A vacancy of O next to interstitial H in wurtzite BeO in P63mc (charge -1, Cs symmetry) was studied in r²SCAN, where its ⟨d(H–Be)⟩ over 2 Be neighbors of the defect H equals 1.364 Å and its net integrated spin magnetization equals 0 μB.